| Crystal | Space group | System | Functional | Remark | Result |
|---|---|---|---|---|---|
| Mg2LaInSi | I4mm | (100) surface, 6.6 Å film | DFT-r2SCAN | - | calculated energy gap 0.00 eV |
| MoPd2Au2 | P-3m1 | (10-10) surface, 4.8 Å film | r2SCAN+SOC | - | density of electronic states g(E) within roughly 0.2 eV on either side of the Fermi level 0.543 states/eV per atom |
| (010) Na2PtS2 surface | Immm, No. 71 | 9.9 Å slab | DFT (LDA) | doubtful: it includes the strain energy of another functional's geometry | surface energy γ 0.56 J/m2 |
| (001) MgRh4Ge6 surface | I-42m, No. 121 | 13.6 Å slab | DFT-HSE06 | doubtful | WF 5.12 eV |
| NbMoSi | P31m, No. 157 | substitutional gallium on the silicon site (9-fold site), 1/9 substitution | DFT-HSE06 | - | density of electronic states g(E) within roughly 0.4 eV on either side of the Fermi level 0.351 states/eV per atom |
| B1 CdSe | - | substitutional cobalt on the cadmium site, 1/16 substitution | DFT-PBEsol | - | density of electronic states g(E) within roughly 0.4 eV on either side of the Fermi level 0.167 states/eV per atom |
| HfTa2Si2 | P4/mbm, No. 127 | - | DFT-r2SCAN | - | C33 333.4 GPa; C44 141.2 GPa; VRH Poisson's ratio 0.227; longitudinal wave velocity of the polycrystalline aggregate 5.565 km s⁻¹; polycrystalline shear wave velocity 3.306 km s⁻¹; Debye characteristic temperature from elastic data 430.6 K |
| Co3PtNi2 | - | film, in (001) orientation,, around 10 Å in thickness | HISS | doubtful: the run may have ended in a false, metastable or unconverged electronic or spin state | density of electronic states g(E) within roughly 0.2 eV on either side of the Fermi level 0.240 states/eV per atom; spin polarization P close to the Fermi level -3.92 %; maximum atom-resolved spin moment 2.180 μB |
| LaZn2Al2 | I4/mmm | Ga substituting for Al, 1 in 10 | AM05 | - | density of electronic states g(E) within roughly 0.4 eV on either side of the Fermi level 0.318 states/eV per atom |
| Ta4IrPdNi2Si8 | Cm, No. 8 | - | DFT-PBEsol | - | volume 14.3 A^3/atom |
| Ti4SnTe8 | R-3m, No. 166 | substitutional antimony on the tellurium site (4-fold site), 1/16 substitution | vdW-DF3-opt2 | doubtful: it includes the strain energy of another functional's geometry | substitution energy E_sub 0.65 eV |
| Ge7Si3 | Cm | neutral Si-on-Ge antisite (site 4 of 7), 30-atom cell | B3LYP | - | calculated maximum gap around the Fermi energy 1.495 eV; calculated HOMO-LUMO gap 1.495 eV |
| (11-20) Ga3NPSb surface | P3m1, No. 156 | 7.5 Å slab | r2SCAN+SOC | - | ionisation energy 4.92 eV |
| Pt4Ag | I4/m | - | DFT-PBEsol | - | C33 290.0 GPa; C44 94.75 GPa; VRH Poisson's ratio 0.390; longitudinal wave velocity of the polycrystalline aggregate 4.104 km s⁻¹; polycrystalline shear wave velocity 1.742 km s⁻¹; Debye characteristic temperature from elastic data 236.3 K |
| Mg2LaAg | F-43m, No. 216 | substitutional strontium on the lanthanum site, 1/8 substitution | PET-OMat-S (machine-learned potential) | - | substitution energy E_sub 0.50 eV |
| Ti8HfVGe6 | I-42m, No. 121 | - | PET-OMat-S (machine-learned potential) | - | heat of formation -0.62 eV per atom |
| TaRu3Si2 | P4/mmm, No. 123 | - | PET-OMat-S (machine-learned potential) | - | C44 75.58 GPa; VRH Poisson's ratio 0.332; longitudinal wave velocity of the polycrystalline aggregate 5.767 km s⁻¹; polycrystalline shear wave velocity 2.894 km s⁻¹; Debye characteristic temperature from elastic data 403.9 K |
| TiSi2C3 | Imm2, No. 44 | - | BLYP | - | average electron effective mass 0.42 m0 |
| Cr2Rh3 | I4/mmm, No. 139 | - | MS-PBEl | - | density of electronic states g(E) within roughly 0.4 eV on either side of the Fermi level 0.968 states/eV per atom |
| (100) TaCo4Al3 surface | I4/mmm, No. 139 | 8.2 Å slab | r2SCAN+rVV10 | doubtful: it includes the strain energy of another functional's geometry | surface energy γ 2.66 J/m2 |
| TaMoN | Cm, No. 8 | - | PBEsol+DMFT | - | maximum PM-phase persistent d-shell moment 0.120 μB; max. d-shell μ_inst 1.739 μB; quasiparticle mass renormalization 1.082 |
| V3Rh2Pt | P4/mmm, No. 123 | - | HSEsol | - | calculated energy gap 0.00 eV |
| Y8C3NS4 | R-3m, No. 166 | neutral sulfur vacancy defect (site 1 of 2), 32-atom supercell | AM05 | - | density of electronic states g(E) within roughly 0.4 eV on either side of the Fermi level 0.239 states/eV per atom |
| Y3CoTe | P21/m | - | DFT-HSE06 | doubtful: it includes the strain energy of another functional's geometry | heat of formation -0.60 eV per atom |
| (11-20) Li4ZnN2 surface | R-3m, No. 166 | 3.6 Å slab | DFT-r2SCAN | - | ionisation energy 3.07 eV |
| (001) CaPtSi surface | P2_13, No. 198 | 9.5 Å slab | r2SCAN+SOC | - | WF 3.80 eV |
| Sr2Ag4GaSn3 | C222, No. 21 | - | DFT-PBEsol | - | density of electronic states g(E) within roughly 0.4 eV on either side of the Fermi level 0.457 states/eV per atom |
| Cr4Ni | Fmmm, No. 69 | - | optB86b-vdW | doubtful: it includes the strain energy of another functional's geometry | heat of formation 0.04 eV per atom |
| CrNiN2 | I-42d, No. 122 | neutral nitrogen vacancy defect, 32-atom cell, μ_i = μ_i(pure element) | MACE-MPA-0 (machine-learned potential) | - | formation energy E_f 0.92 eV |
| Sc3In2Se6 | - | film, in (010) orientation,, ~12 Å thick, indexed on the ordered crystal's axes, outermost In replaced by Bi | DFT-r2SCAN | - | calculated energy gap 0.00 eV |
| (110) Ta5Rh surface | P4/mmm, No. 123 | 9.2 Å slab | MS-B86bl | - | WF 4.49 eV |
| chalcopyrite CuGaTe2 | - | substitutional cobalt on the copper site, 1/8 substitution | DFT-r2SCAN | - | total spin moment per cell 2 μB; maximum atom-resolved spin moment 1.862 μB |